At the HSE06 level, Li_i diffusion in polar orthorhombic HfO2 (q=+1) shows a migration barrier (along [0 0 1]) of 1.17 eV.